Calculated properties

crystal	theory	calculated band gap Eg [eV]
double perovskite Ba₂IrO₆Y	r²SCAN	0.0